Computed values

Formula	Symmetry	Case	Theory	Result
GdLuGaAlO6	I41/a	-	hybrid DFT (HSE06)	static dielectric constant 14.2
Zr$_{2}$O$_{3}$	#115	(001) surface	DFT (r2SCAN)	surface energy 1.46 J/m2
La$_{3}$Mg$_{3}$Ni$_{2}$Rh	#189	(10$\bar{1}$0) surface, spin-unpolarized	DFT (r2SCAN)	work function 2.73 eV
Lu$_{6}$Mg$_{3}$O$_{2}$N$_{2}$Se$_{6}$F$_{2}$	#2	(111) surface	r²SCAN+rVV10	surface energy 0.78 J/m2